Simulation summary

Calculations on Ba$_2$ZrGeO$_6$ (P4/mmm) (ordered, space group P4/mmm, 33% unlike pairs) with PBEsol yield an energy relative to the Fm$\bar{3}$m ordering of 52.49 meV/atom.
Calculations on VRu$_2$Ga (P4$_2$/mmc) with PBEsol yield an energy relative to the Fm$\bar{3}$m ordering of 48.88 meV/atom.
Calculations on Ba$_2$UCrO$_6$ (P4/mmm) (ordered, space group P4/mmm, 67% unlike pairs) with MACE-MPA-0 (machine-learned potential) yield an energy relative to the Fm$\bar{3}$m ordering of 76.32 meV/atom.
With SCAN, we obtain for Rh$_2$AgGe (P4/mmm) (ordered, space group P4/mmm, 67% unlike pairs) (remark: doubtful: it includes the strain energy of another functional's geometry) an energy relative to the Fm$\bar{3}$m ordering of 78.49 meV/atom.
Calculations on ordered Mg$_{0.5}$Zn$_{0.5}$Pd (P4/mmm) (ordered, space group P4/mmm, 67% unlike pairs) with LDA (remark: doubtful: it includes the strain energy of another functional's geometry) yield an energy relative to the Fm$\bar{3}$m ordering of -13.98 meV/atom.
With SOGGA, we obtain for ScCo$_2$Sn (Pm$\bar{3}$m) (remark: doubtful: it includes the strain energy of another functional's geometry) an energy relative to the Fm$\bar{3}$m ordering of 153.4 meV/atom.
With optB86b-vdW, we obtain for TaTiW$_2$ (P4/mmm) (remark: doubtful: it includes the strain energy of another functional's geometry) an energy relative to the Fm$\bar{3}$m ordering of 14.56 meV/atom.
Calculations on Sr$_2$HgGe (Pm$\bar{3}$m) with r2SCAN (remark: doubtful) yield an energy relative to the Fm$\bar{3}$m ordering of 67.43 meV/atom.
With mBEEF, we obtain for Ba$_2$FeNbO$_6$ (P4/mmm) (ordered, space group P4/mmm, 67% unlike pairs) (remark: doubtful: it includes the strain energy of another functional's geometry) an energy relative to the Fm$\bar{3}$m ordering of 19.66 meV/atom.
With HSE06, we obtain for K$_2$ZrTaN$_6$ (P4/mmm) (ordered, space group P4/mmm, 67% unlike pairs) (remark: doubtful: it includes the strain energy of another functional's geometry) an energy relative to the Fm$\bar{3}$m ordering of 12.35 meV/atom.
With BEEF-vdW, we obtain for ordered Zr$_{0.5}$Ti$_{0.5}$Co (P4$_2$/mmc) (remark: doubtful: it includes the strain energy of another functional's geometry) an energy relative to the Fm$\bar{3}$m ordering of -1.040 meV/atom.
Calculations on ScCu$_2$Zn (P4/mmm) (ordered, space group P4/mmm, 33% unlike pairs) with RPA@r²SCAN yield an energy relative to the Fm$\bar{3}$m ordering of 68.97 meV/atom.
Calculations on CeLi2In (P4/mmm) (P4/mmm order with 67% unlike pairs) with PET-OMat-S (machine-learned potential) yield an energy relative to the Fm$\bar{3}$m ordering of 214.7 meV/atom.
With SevenNet-l3i5+D3(BJ) (machine-learned potential), we obtain for Cs$_2$LuInI$_6$ (P4/mmm) (ordered, space group P4/mmm, 67% unlike pairs) an energy relative to the Fm$\bar{3}$m ordering of 34.32 meV/atom.
With PBEsol, we obtain for Sr$_2$HfNiO$_6$ (P4/mmm) (ordered, space group P4/mmm, 33% unlike pairs) (remark: doubtful) an energy relative to the Fm$\bar{3}$m ordering of 60.62 meV/atom.
Calculations on Fe$_6$PtNi (P4/mmm) (ordered, space group P4/mmm, 67% unlike pairs) with EAM (force field) (remark: doubtful: it relaxed to a cell whose proportions differ from the given one's by over 8%) yield an energy relative to the Fm$\bar{3}$m ordering of -74.24 meV/atom.
With HSE06, we obtain for Ba$_2$MgMoO$_6$ (P4/mmm) (ordered, space group P4/mmm, 33% unlike pairs) (remark: doubtful: it includes the strain energy of another functional's geometry) an energy relative to the Fm$\bar{3}$m ordering of 189.4 meV/atom.
Calculations on Ba$_2$MgWO$_6$ (P4/mmm) (ordered, space group P4/mmm, 67% unlike pairs) with HSE06 (remark: doubtful: it includes the strain energy of another functional's geometry) yield an energy relative to the Fm$\bar{3}$m ordering of 103.6 meV/atom.
Calculations on YPd$_2$Bi (P4/mmm) (ordered, space group P4/mmm, 67% unlike pairs) with r2SCAN yield an energy relative to the Fm$\bar{3}$m ordering of 96.51 meV/atom.
With PET-OMat-S (machine-learned potential), we obtain for Ba$_6$ScPbO$_2$ (P4/mmm) (ordered, space group P4/mmm, 67% unlike pairs) an energy relative to the Fm$\bar{3}$m ordering of 1.977 meV/atom.
With PBEsol+U, we obtain for Pb2HfTiO6 (P4/mmm) (P4/mmm order with 67% unlike pairs) (remark: doubtful: it includes the strain energy of another functional's geometry) an energy relative to the Fm$\bar{3}$m ordering of 8.168 meV/atom.
With r2SCAN, we obtain for Ni$_2$MnSb (Pm$\bar{3}$m) (remark: doubtful: it includes the strain energy of another functional's geometry) an energy relative to the Fm$\bar{3}$m ordering of 144.0 meV/atom.
Calculations on Cs2CdZnF6 (P4/mmm) (P4/mmm order with 33% unlike pairs) with PBEsol yield an energy relative to the Fm$\bar{3}$m ordering of 13.59 meV/atom.
Calculations on Sr$_2$AlNbO$_6$ (P4/mmm) (ordered, space group P4/mmm, 33% unlike pairs) with PBEsol yield an energy relative to the Fm$\bar{3}$m ordering of 55.87 meV/atom.
With OFR2, we obtain for Na2ScRuO6 (P4/mmm) (P4/mmm ordering, 33% unlike pairs) (remark: doubtful: it includes the strain energy of another functional's geometry) an energy relative to the Fm$\bar{3}$m ordering of 147.0 meV/atom.
Calculations on Sr$_2$AlTaO$_6$ (P4/mmm) (ordered, space group P4/mmm, 67% unlike pairs) with PET-OMat-S (machine-learned potential) yield an energy relative to the Fm$\bar{3}$m ordering of 46.40 meV/atom.
With LDA, we obtain for MgVF$_6$ (P4/mmm) (ordered, space group P4/mmm, 33% unlike pairs) (remark: doubtful: it includes the strain energy of another functional's geometry) an energy relative to the Fm$\bar{3}$m ordering of 185.9 meV/atom.
Calculations on Ba$_2$TiRuO$_6$ (P4/mmm) (ordered, space group P4/mmm, 67% unlike pairs) with PBEsol (remark: doubtful) yield an energy relative to the Fm$\bar{3}$m ordering of 1.827 meV/atom.
Calculations on HfCo$_2$Sn (P4/mmm) with PET-OMat-S (machine-learned potential) yield an energy relative to the Fm$\bar{3}$m ordering of 157.7 meV/atom.
With MACE-MPA-0 (machine-learned potential), we obtain for MnFe$_3$ (P4/mmm) an energy relative to the Fm$\bar{3}$m ordering of 4.186 meV/atom.
With HSE06, we obtain for GdAg2In (P4/mmm) (P4/mmm order with 67% unlike pairs) (remark: doubtful: it includes the strain energy of another functional's geometry) an energy relative to the Fm$\bar{3}$m ordering of 174.0 meV/atom.
Calculations on Cs$_2$LiLuI$_6$ (P4/mmm) (ordered, space group P4/mmm, 33% unlike pairs) with PBEsol yield an energy relative to the Fm$\bar{3}$m ordering of 56.66 meV/atom.